Compound	Space group	System	Functional	Remark	Result
MeSO3H adsorbed on hydroxylated α-Al2O3(0001), with 15.3 bridging OH per nm²	-	coverage 0.73 per nm², intact	r2SCAN+rVV10	at best metastable, as a reacted form is lower in r2SCAN+rVV10	net QTAIM charge of the adsorbate -0.01 e; change in vacuum level on adsorption -0.35 eV
gas-phase dissociation IrMeCl3 → IrCl3 + CH3	-	-	B2GP-PLYP-D3(BJ)//ωB97X-D3(BJ)	not checked against measurements	dissociation energy at 0 K 2.35 eV
coherently strained Pt on Zr(0001)	-	-	rev-vdW-DF2	the same calculation in r2SCAN+rVV10 missed its lab check on wetting; the program warned about an electronic state	−E_ads per atom for the first monolayer, relative to free atoms (positive = bound) 7.04 eV
F at the (11-21)[1-100] symmetric tilt grain boundary in hcp Ru	-	one solute atom per 0.84 nm²	PBEsol	only its sign in r2SCAN was checked against measurements	Rice-Wang strengthening energy per solute atom (positive = strengthening, negative = embrittling), solute left at its as-cleaved site -4.58 eV
otherwise H-covered 2×1 Ge(001) under an in-plane strain of −1.5%	-	reaction Cl* + H* → HCl(g) (recombinative desorption; both atoms leave one Ge atom) with both atoms from the first of two neighbouring top atoms that aren't dimerised (GeH-Cl and GeH-H), in-plane supercell area 2.48 nm²	HSE06-D3(BJ)//r2SCAN+rVV10	not checked against measurements	E_rxn to fully separated products 1.48 eV; reaction energy with products still adsorbed 1.23 eV; desorption energy of the gaseous product 0.24 eV
beta-Ga2O3	C2/m	N on O's site next to N on O's site, in its lowest form at each charge	r2SCAN	not checked against measurements	relaxation volume at charge +2, Fermi level at the top of the valence band 5.5 Å^3; relaxation volume at charge +2, Fermi level at the bottom of the conduction band 20.0 Å^3; slope of defect formation energy vs. (001) biaxial tensile strain, charge state +2, Fermi level at VBM -41 meV/%; strain sensitivity of the charged-state formation energy at the VBM, q = +2, uniaxial tensile stress along [100], signed per unit tensile strain 71 meV/%
gaseous MoF3Cl3	-	name: trichlorotrifluoromolybdenum	binary-encounter-Bethe (BEB) theory on Hartree-Fock orbitals with an ωB97M-V threshold	not checked against measurements; Hartree-Fock's electronic state may differ from DFT's	total cross section for ionization by electron impact at 100 eV 14.1 Å²; total cross section for ionization by electron impact at 200 eV 12.0 Å²; total cross section for ionization by electron impact at 500 eV 7.43 Å²; total cross section for ionization by electron impact at 1000 eV 4.62 Å²
FeSi-type RuSi	P213	interstitial H	HSE06	an unsure finite-size correction; spin-orbit coupling matters here, and is left out; a less sure level; this method missed its lab check	(0/1+) thermodynamic transition level above the valence band edge 0.53 eV; (0/1+) thermodynamic transition level below the conduction band edge 0.22 eV
XeF2 adsorbed on hydroxylated monoclinic HfO2(-111), with 2.3 terminal OH, 2.3 bridging OH and 2.3 H2O per nm²	-	coverage 0.76 per nm², intact	r2SCAN+rVV10	at best metastable, as a reacted form is lower in r2SCAN+rVV10	closest nonbonded contact between adsorbate Xe and surface O 3.24 angstrom; largest Xe-F bond length change upon adsorption 0.022 angstrom
germanium (space group Fd-3m) substitutionally doped with gallium to 6.8×10²⁰ atoms/cm³ (1.56 atomic percent)	-	periodic charge-neutral doping, pristine r2SCAN lattice constants, SOC not included, using the L-valley conduction band edge	r2SCAN	not checked against measurements	band velocity at EF normalised to the undoped value after correction for band folding by the dopant array 1; spectral weight of the unfolded band at the Fermi surface 96 %; Ga band character at EF 2.8 %; host band weight on the substitution site before doping (at the Fermi surface) 1.6 %
β-Si3N4(0001) surface with 6.0 NH2 and 6.0 NH groups per nm²	-	etch step (*N)2(*NH)Si(NH2) + HF(g) + NH3(g) → (*N)2SiF(NH2)···*NH2 + NH3(g) (HF adding across the Si-N back bond (to *NH), with NH3 as the proton's relay), 1.50 nm² slab cell	rev-vdW-DF2//r2SCAN+rVV10	r2SCAN+rVV10 missed its lab check on barriers; a lower path may exist	barrier height measured from the adsorbed state 1.46 eV; TS energy relative to separated reactants 0.30 eV; backward barrier from an intermediate 0.88 eV; overall activation energy with desorption included, taken as the largest climb from any state to a later one 1.49 eV
free-standing (100) slab of tetragonal (P42/nmc) Hf0.5Zr0.5O2 with 8 cation layers	-	indexed using lattice parameters 3.6, 3.6 and 5.2 Å, alternating planes of hafnium and zirconium, uptake of 1 H2O per 37 Å² cell on each face	r2SCAN+rVV10	not checked against measurements; it may have no barrier to the lower form; sensitive to the arrangement of H; only metastable	mean cation–O bond length for 3-coordinate O on the higher-vacuum-level side 2.09 angstrom; mean QTAIM charge of O coordinated by 3 cations at the surface with the higher vacuum level -1.31 e; average bond length of 1-fold cation-coordinated OH at the termination with the higher vacuum level 1.96 angstrom; atoms-in-molecules (AIM) charge averaged over OH species bonded to 1 cation on the face with the higher-lying vacuum level -0.63 e